DFT results

Formula	Case	Theory	Remark	Result
c-[CCCH₂CH₂CCHCH₂CH]* + O* → c-[CCCH₂CH₂CCCH₂CH]* + OH* on Ir(100)	-	r²SCAN+rVV10//rev-vdW-DF2	not checked against measurements	reaction energy for separately adsorbed reactants and products -0.69 eV
Al(CH₃)₃Cl_ads + Rh(CO)₂_ads → Al(CH₃)₂Cl_ads + Rh(CH₃)(CO)₂_ads over Rh(100)	-	rev-vdW-DF2	this method puts whole depositions too far uphill	reaction energy for separately adsorbed reactants and products -1.23 eV
ZnF₂(110) slab	ligand transfer F* + AlCl(CH3)2 → Cl* + AlF(CH3)2, which hands Cl to a top Zn atom (originally bonded to 5 F; already with 1 Cl in place of as many F), 1.65 nm² supercell	r²SCAN+rVV10	not checked against measurements; other bonds change too	energy change from the separated reactants to the products as adsorbed, desorption not included -1.92 eV
SiH₃Cl* → SiH₂Cl* + H* on NbSi₂(101̄2), Si-terminated, 3.9 N(CH₃)₂ nm⁻² precoverage	supercell area of 1.53 nm²	optB88-vdW//rev-vdW-DF2	not checked against measurements; an adsorbed state may be short-lived	reaction energy for separately adsorbed reactants and products -0.53 eV
monoclinic HfO₂(1̄11) with hydroxyl coverages of 2.3 OH/nm² (terminal) and 2.3 OH/nm² (bridging)	reaction Cr(CO)6 → Cr(CO)5* + CO (neutral ligand's displacement), 1.31 nm² supercell	RPBE//r²SCAN+rVV10	not checked against measurements	reaction energy from separated reactants to separated products 1.44 eV; E_rxn with the gaseous product still adsorbed, relative to the separated reactants 1.34 eV; energy needed to release the adsorbed product into the gas phase 0.10 eV
amorphous phase of InGaZnO₄	reaction In-O + H2S → In-SH + H-O of one molecule with one In-O bond, at one 2.23 Å bond picked for a low transition state, with the attacked In bonded to 6 O, and the leaving O to 1 Ga, 2 Zn and 1 In at angles of 95°, 123° and 126° to the bond	r²SCAN+rVV10	this method missed its lab check on reaction energies; a learned potential made the glass; other bonds change too; the search is unsure in glasses with a metal; the molecule falls apart with no barrier	energy of the product minus that of the free molecule plus the empty glass -0.18 eV
the reaction CH2* → CH* + H* on Al-terminated NiAl(100)	-	optB88-vdW//rev-vdW-DF2	not checked against measurements	reaction energy for separately adsorbed reactants and products 0.02 eV
phosphosilicate glass (PSG) with P:Si = 1:8 (Si₃₂P₄O₇₄ model)	reaction P=O + H2 → P(H)-OH of one molecule with one P=O bond, d(P=O) = 1.45 Å at one site picked for a low product energy, attacked P coordination 4 O, double-bonded O coordination 1 P	r²SCAN+rVV10	this method missed its lab check on reaction energies; the glass is a bond-switching model	energy of the product minus that of the free molecule plus the empty glass 0.55 eV
Al(C₂H₅)F* → AlF* + C₂H₅* on D0₂₃ ZrAl₃(110) (Al-terminated)	-	r²SCAN+rVV10//rev-vdW-DF2	this method puts whole depositions too far uphill	reaction energy for separately adsorbed reactants and products 0.55 eV
bare (001) face of tetragonal-phase SrTiO₃, terminated by a SrO plane	etch step COF2(g) → COF (on 1 O and 2 Sr) + F (on 3 Sr and 1 Ti), with the surface's Ti-O, Sr-O and Sr-O parted (COF2 breaking its C-F bond), 1.21 nm² supercell	ωB97M-V//r²SCAN+rVV10	not checked against measurements	ΔE from the separated reactants to the product -4.05 eV
amorphous SiO₂ structure of typical density obtained via bond-switching moves	reaction Si-O + H2 → Si-H + H-O of one molecule with one Si-O bond, mean value for 3 representative bonds	PBE0-D3(BJ) on r²SCAN+rVV10 geometries	the same calculation in r2SCAN+rVV10 missed its lab check on reaction energies; the glass is a bond-switching model	energy of the product minus that of the free molecule plus the empty glass 1.47 eV
amorphous SiBCN with 8% H (modelled as Si28B24N54C8H10)	reaction B-N + HBr → B-Br + H-N of one molecule with one B-N bond, at one 1.44 Å bond picked as typical, with the attacked B bonded to 2 N and 1 C, and the leaving N to 1 H and 2 B at angles of 104° and 114° to the bond	r²SCAN+rVV10	this method missed its lab check on reaction energies; the glass is a bond-switching model; this glass's gap and easiest reactions may be those of defects; the molecule splits at another bond first	energy of the product minus that of the free molecule plus the empty glass -0.69 eV
hydrogenated amorphous silicon (a-Si:H) containing 10% hydrogen (H₁₂Si₁₀₈ supercell)	reaction Si-H + CH3OH → Si-OCH3 + H2 of one molecule with one Si-H bond, one 1.5 Å site chosen for a low transition-state energy, attacked Si having nearest neighbours H (1.50 Å) and Si (2.32, 2.36, 2.37 Å), leaving H having 1 Si	r²SCAN+rVV10	this method missed its lab check on reaction energies; a learned potential made the glass; some cells of the glass have a lower form	E(reacted glass) + E(gas-phase by-product) − E(pristine glass) − E(gas-phase reactant) -0.72 eV
GaN(0001) with 75 % Cl coverage relative to top-layer Ga	etch step *GaCl2 + *N + HF(g) + HF(g) → *GaCl2-F + *N-H + HF(g), where F is shared with Ga and Ga (HF splitting its H-F bond over GaCl2 and N, with a second HF as the proton's relay), 1.05 nm² supercell	HSE06-D3(BJ)//r²SCAN+rVV10	not checked against measurements; other bonds change too; the polar slab has an unscreened field; the product isn't quite the equation's	reaction energy from the separated reactants to the separated products 0.76 eV; energy change from the separated reactants to the products as adsorbed, desorption not included 0.73 eV
the reaction Pt(CH3)2(CO)2* + O* → Pt(CH2)(CH3)(CO)2* + OH* on Pt(111)	-	optB88-vdW//rev-vdW-DF2	this method puts whole depositions too far uphill; a bond is so stretched that an adsorbate may be little more than its pieces; a ligand is bound by another atom than usual	reaction energy for separately adsorbed reactants and products -0.16 eV
reaction COH* → OH* + C* on Al/Cu-terminated η2-CuAl(001) (axes b < c < a)	-	r²SCAN+rVV10//rev-vdW-DF2	not checked against measurements	reaction energy for separately adsorbed reactants and products -1.52 eV
amorphous phase of ZnSnO₃	reaction Sn-O + H2O → Sn-OH + H-O of one molecule with one Sn-O bond, at one 2.29 Å Sn–O bond chosen for a low-energy product, with the attacked Sn bonded to 6 O and the leaving O bonded to 2 Zn and 2 Sn at 97°, 102° and 133° to the bond	r²SCAN on r²SCAN+rVV10 geometries	the same calculation in r2SCAN+rVV10 missed its lab check on reaction energies; a learned potential made the glass; other bonds change too; the search is unsure in glasses with a metal; the attacked bond doesn't fully break	energy of the product minus that of the free molecule plus the empty glass -0.10 eV
reaction NiO(iPr-dad)* → Ni(iPr-dad)* + O* on Ni(111)	iPr-dad: 1,4-diisopropyl-1,4-diazabutadiene	rev-vdW-DF2	this method puts whole depositions too far uphill	reaction energy for separately adsorbed reactants and products 0.28 eV
bare rutile GeO2(110)	etch step SF4(g) → F (on 1 Ge) + SF3 (on 1 O) (SF4 breaking its S-F bond), 1.07 nm² cell	rev-vdW-DF2//r²SCAN+rVV10	not checked against measurements; sensitive to the slab's thickness	reaction energy ΔEr (product relative to isolated reactants) -1.48 eV
splitting of Mo(PF₃)₂* into Mo(PF₃)* and PF₃* on the Mo₅Si₃(110) surface with silicon as the outermost layer	-	RPBE//rev-vdW-DF2	this method puts whole depositions too far uphill; a ligand is bound by another atom than usual	reaction energy for separately adsorbed reactants and products 0.58 eV
SiClI₂* → SiClI* + I* on the Ni/Si-terminated NiSi(010) surface (lattice parameters b < a < c)	-	rev-vdW-DF2	not checked against measurements	reaction energy for separately adsorbed reactants and products -0.91 eV
Si(100) 2×1 with both atoms of every dimer bearing one H	etch step (*Si)2SiI2 + I(g) → (*Si)SiI3 + *Si• (I• breaking the Si-Si back bond; once the site has reacted with 1 HI), 1.18 nm² supercell	RPBE//r²SCAN+rVV10	not checked against measurements; its electronic state is in doubt; without the halogen atom's spin-orbit coupling	ΔE from the separated reactants to the product -0.38 eV
AlN(10-10), with one OH on each top Al and one H on each top N	reaction O-H* + Ti(NMe2)4 → O-Ti(NMe2)3* + HNMe2 (first ligand exchange), 0.93 nm² cell	RPBE//r²SCAN+rVV10	not checked against measurements; other bonds change too	reaction energy from separated reactants to separated products -0.13 eV; E_rxn with the gaseous product still adsorbed, relative to the separated reactants 0.95 eV; energy needed to release the adsorbed product into the gas phase -1.08 eV
bond scission in CH₃CH₂CHC* yielding CH₃CHCHC* + H* on hexagonal MoSi₂(101̄1) terminated by Si atoms	-	RPBE//rev-vdW-DF2	not checked against measurements	reaction energy for separately adsorbed reactants and products 0.39 eV